Simulation summary

crystal  space group  method  EFG tensor eigenvalue Vzz for Pb [×10²¹ V/m²]  EFG asymmetry parameter η at the Pb site
PrAuPb  #194  DFT (r2SCAN)  -12.3  0.00